formula, case, theory, remark, reaction threshold energy from thermochemistry at 0 K [eV]
gas-phase ion-pair formation e⁻ + Sc(NH2)(NEtMe)2 → Sc(NEtMe)2⁺ (rearranged) + NH2⁻ + e⁻, -, PBE0-D3(BJ)//ωB97X-D3(BJ), not checked against measurements, 8.46
"dissociative (e,2e) ionization of gas-phase Fe(CO)3(PF3) to CO⁺ and neutral Fe(CO)2(PF3)", -, PBE0-D3(BJ)//ωB97X-D3(BJ), not checked against measurements; the double hybrid and the other functionals disagree; a ground state's spin is unsure, 15.55
the gas-phase dissociative ionization e⁻ + Co(CO)2(NO)(PMe3) → Co(CO)(NO)(PMe3)⁺ + CO + 2 e⁻, -, B2GP-PLYP-D3(BJ)//ωB97X-D3(BJ), not checked against measurements; an electronic state is unsure, 8.92
gas-phase electron-impact dissociative ionization SeCl(NiPr2) + e⁻ → NiPr2⁺ (rearranged) + SeCl + 2e⁻, -, PBE0-D3(BJ)//ωB97X-D3(BJ), not checked against measurements, 6.93
gas-phase dissociative electron attachment e⁻ + Mn(iPr-amd)2 → Mn(iPr-amd) + iPr-amd⁻, "iPr-amd: N,N'-diisopropylacetamidinato", r²SCAN-D4//ωB97X-D3(BJ), not checked against measurements, 2.08
gas-phase ion-pair formation e⁻ + YH(OiPr)2 → Y(OiPr)2⁺ + H⁻ + e⁻, -, r²SCAN-D4//ωB97X-D3(BJ), not checked against measurements, 7.40
the gas-phase dissociative ionization e⁻ + FeCpEt(CO)2 → FeEt(CO)2 + Cp⁺ + 2 e⁻, -, PBE0-D3(BJ)//ωB97X-D3(BJ), not checked against measurements, 11.27
gas-phase dissociative ionization e⁻ + BMe2(SiMe3) → BMe2 + SiMe3⁺ + 2 e⁻, -, B2GP-PLYP-D3(BJ)//ωB97X-D3(BJ), not checked against measurements, 9.73
gas-phase dissociative ionization e⁻ + Y(OH)(OEt)2 → Y(OH)(OEt)⁺ + OEt + 2 e⁻, -, ωB97M-V//ωB97X-D3(BJ), not checked against measurements; a structure keeps a stray imaginary mode, 10.19
gas-phase dissociative electron attachment e⁻ + LaEt3 → LaEt2 + C2H5⁻, -, PBE0-D3(BJ)//ωB97X-D3(BJ), not checked against measurements, 2.99
gas-phase ion-pair formation e⁻ + Pt(OH)(dmap) → Pt(OH)⁻ + dmap⁺ (rearranged) + e⁻, dmap: 1-dimethylamino-2-propoxo, r²SCAN-D4//ωB97X-D3(BJ), not checked against measurements, 6.83
gas-phase ion-pair formation e⁻ + CoCp(CO)(SMe2) → CoCp(CO)⁻ + Me2S⁺ + e⁻, -, B2GP-PLYP-D3(BJ)//ωB97X-D3(BJ), not checked against measurements; the double hybrid and the other functionals disagree; a ground state's spin is unsure, 9.82
gas-phase dissociative ionization e⁻ + RuH(iPr-amd)(CO)2 → RuH(iPr-amd)(CO)⁺ + CO + 2 e⁻, "iPr-amd: N,N'-diisopropylacetamidinato", PBE0-D3(BJ)//ωB97X-D3(BJ), not checked against measurements, 8.91
the gas-phase dissociative electron attachment e⁻ + SbH2(NEt2) → SbH2⁻ + NEt2, -, CCSD(T)//ωB97X-D3(BJ), not checked against measurements, 0.70
the gas-phase dissociative ionization e⁻ + Si(NMe2)2(OMe) → Si(NMe2)(OMe) + NMe2⁺ (rearranged) + 2 e⁻, -, CCSD(T)//ωB97X-D3(BJ), not checked against measurements, 7.62
the gas-phase dissociative electron attachment e⁻ + CoI(CO)3 → Co(CO)3 + I⁻, -, CCSD(T)//ωB97X-D3(BJ), not checked against measurements; some of this molecule's thresholds have a large triples correction; a ground state's spin is unsure; spin-contaminated, -0.56
gas-phase dissociative electron attachment e⁻ + Nb(O)Et3 → NbEt3 + O⁻, -, PBE0-D3(BJ)//ωB97X-D3(BJ), not checked against measurements, 6.25
gas-phase dissociative ionization e⁻ + GaMe2(iBu) → GaMe2 + iBu⁺ (rearranged) + 2 e⁻, -, CCSD(T)//ωB97X-D3(BJ), not checked against measurements, 9.77
the gas-phase dissociative ionization e⁻ + SiCl(OMe)3 → Si(OMe)3 + Cl⁺ + 2 e⁻, -, CCSD(T)//ωB97X-D3(BJ), not checked against measurements, 18.08
the gas-phase dissociative electron attachment e⁻ + SbMe2Ph → SbMe2 + Ph⁻, -, ωB97M-V//ωB97X-D3(BJ), not checked against measurements, 1.84
the gas-phase dissociative ionization e⁻ + V(OH)(OEt)3 → V(OH)(OEt)2 + OEt⁺ (rearranged) + 2 e⁻, -, r²SCAN-D4//ωB97X-D3(BJ), not checked against measurements, 10.10
the gas-phase dissociative electron attachment e⁻ + Ni(allyl)(hfac) → Ni(allyl) + hfac⁻, hfac: hexafluoroacetylacetonato, B2GP-PLYP-D3(BJ)//ωB97X-D3(BJ), not checked against measurements, 0.93
gas-phase dissociative ionization e⁻ + W(CO)5(py) → W(CO)4(py)⁺ + CO + 2 e⁻, py: pyridine, r²SCAN-D4//ωB97X-D3(BJ), not checked against measurements, 9.15
gas-phase dissociative electron attachment e⁻ + NbCl5(NMe3) → NbCl5⁻ + NMe3, -, PBE0-D3(BJ)//ωB97X-D3(BJ), not checked against measurements, -2.27
the gas-phase dissociative ionization e⁻ + ZnMe(tBu) → ZnMe + tBu⁺ + 2 e⁻, -, CCSD(T)//ωB97X-D3(BJ), not checked against measurements, 9.60
the gas-phase dissociative electron attachment e⁻ + Zr(NCO)(NMe2)3 → Zr(NMe2)3⁻ + NCO, -, B2GP-PLYP-D3(BJ)//ωB97X-D3(BJ), not checked against measurements, 5.45
the gas-phase dissociative ionization e⁻ + VCl3(OSiMe3) → VCl2(OSiMe3) + Cl⁺ + 2 e⁻, -, B2GP-PLYP-D3(BJ)//ωB97X-D3(BJ), not checked against measurements, 16.30
gas-phase electron-impact dissociative ionization e + NbCl5(OH2) → NbCl5⁺ + H2O + 2e, -, CCSD(T)//ωB97X-D3(BJ), not checked against measurements, 10.87
gas-phase electron-impact dissociative ionization e + Y(NCO)3 → Y(NCO)2⁺ + NCO + 2e, -, B2GP-PLYP-D3(BJ)//ωB97X-D3(BJ), not checked against measurements, 11.79
gas-phase dissociative electron attachment e⁻ + TeMePh → TeMe⁻ + Ph, -, B2GP-PLYP-D3(BJ)//ωB97X-D3(BJ), not checked against measurements, 1.14
gas-phase dissociative ionization e⁻ + MgPh2 → MgPh⁺ + Ph + 2 e⁻, -, B2GP-PLYP-D3(BJ)//ωB97X-D3(BJ), not checked against measurements, 9.66
gas-phase dissociative ionization e⁻ + MgCp(NHMe) → MgCp⁺ + NHMe + 2 e⁻, -, CCSD(T)//ωB97X-D3(BJ), not checked against measurements, 9.79